HISS predicts that a Si dangling bond (backed by two Si and one Ge) with N in place of the Si near the interface of SiO2 on Si0.5Ge0.5(001) strained to Si (0.8 Å from interface 2 on the Si0.5Ge0.5 side) (remark: one site in one model; shallow levels aren't counted) has a q (E_VBM ≤ EF ≤ E_CBM, Si0.5Ge0.5) of 0.00 e.
HISS gives Ge on Si's site near the interface of pseudomorphic Si0.5Ge0.5 on Si(001) (7.5 Å into Si from interface 1, 4-fold Si-coordinated site) (remark: one site in one model; shallow levels aren't counted) a q (E_VBM ≤ EF ≤ E_CBM, Si0.5Ge0.5) of 0.00 e.